Calculated properties

gaseous LaCp2(vinyl) by PBE0-D3(BJ) -> dipole moment 2.44 D, HOMO energy -6.24 eV, calculated HOMO-LUMO gap 4.94 eV, zero-point energy 542.0 kJ/mol, standard entropy at 298 K 494 J/(mol K), harmonic wavenumber of the strongest infrared band 783 cm-1
gaseous GaC9H23N2O, the monomer of Ga2(C7H17N2O)2(Me)4 (C7H17N2O has SMILES CN(C)CC([O-])CN(C)C), from the crystal with space group P-1, 1 formula unit per primitive cell, hypothetical packing copied from the In analogue, an ordered model of a disordered crystal by rev-vdW-DF2 -> dipole moment 4.21 D
gaseous BH2CH2CHCH2 by ωB97X-D3(BJ) -> dipole moment 1.34 D
gaseous Ta(SiHCl2)Cl4 by ωB97X-D3(BJ) -> dipole moment 1.02 D
gaseous RhCp(cod), cod: 1,5-cyclooctadiene by PBE0-D3(BJ) -> dipole moment 0.09 D, HOMO energy -5.48 eV, calculated HOMO-LUMO gap 5.19 eV, zero-point energy 702.2 kJ/mol, standard entropy at 298 K 459 J/(mol K), harmonic wavenumber of the strongest infrared band 3004 cm-1
gaseous Y(MeCp)2, name: bis(methylcyclopentadienyl)yttrium by ωB97M-V without VV10//ωB97X-D3(BJ) -> dipole moment 0.35 D
two-atom system of uncharged Ne and Cd in free space, lowest state identified, negative values mean the cadmium end is negative by scalar-relativistic r2SCAN -> dipole moment (0.2 Å apart) -2.43 D, dipole moment (0.25 Å apart) -2.95 D, dipole moment (0.3 Å apart) -3.30 D, dipole moment (0.35 Å apart) -3.82 D, dipole moment (0.4 Å apart) -3.08 D, dipole moment (0.45 Å apart) -1.15 D
gaseous TaCl2(NMe2), name: dichloro(dimethylamido)tantalum by ωB97M-V without VV10//ωB97X-D3(BJ) (remark: a ground state's spin is unsure; spin-contaminated) -> dipole moment 3.63 D
gaseous YCp2(NiPr2) by PBE0-D3(BJ) -> dipole moment 0.36 D, HOMO energy -5.10 eV, calculated HOMO-LUMO gap 4.24 eV, zero-point energy 945.8 kJ/mol, standard entropy at 298 K 606 J/(mol K), harmonic wavenumber of the strongest infrared band 791 cm-1
gaseous SiH3(OCH2CF3) by PBE0-D3(BJ) -> dipole moment 1.80 D, HOMO energy -8.76 eV, calculated HOMO-LUMO gap 8.45 eV, zero-point energy 192.1 kJ/mol, standard entropy at 298 K 374 J/(mol K), harmonic wavenumber of the strongest infrared band 1192 cm-1
an isolated pair of neutral N and Mg atoms, lowest electronic state found, positive if the Mg end is positive by scalar-relativistic r2SCAN -> dipole moment (0.07 Å apart) 5.46 D, dipole moment (0.1 Å apart) 6.26 D, dipole moment (0.125 Å apart) 3.97 D, dipole moment (0.15 Å apart) -0.51 D, dipole moment (0.2 Å apart) -0.91 D, dipole moment (0.25 Å apart) -1.78 D
gaseous PdI, name: palladium monoiodide by ωB97M-V without VV10//ωB97X-D3(BJ) -> dipole moment 4.72 D
gaseous WF6(CO) by PBE0-D3(BJ) -> dipole moment 0.34 D, HOMO energy -10.81 eV, calculated HOMO-LUMO gap 6.41 eV, zero-point energy 52.5 kJ/mol, standard entropy at 298 K 469 J/(mol K), harmonic wavenumber of the strongest infrared band 715 cm-1
gaseous In2C24H42, the dimer of In(C4H7)3 (C4H7 has SMILES C=C([CH2-])C), from the crystal with space group P21/c, 4 formula units per primitive cell by rev-vdW-DF2 -> dipole moment 1.07 D
gaseous MoCl(CO)5, name: pentacarbonylchloromolybdenum by ωB97M-V without VV10//ωB97X-D3(BJ) -> dipole moment 3.19 D
gaseous HfCpMe2, name: (cyclopentadienyl)dimethylhafnium by ωB97M-V without VV10//ωB97X-D3(BJ) -> dipole moment 1.48 D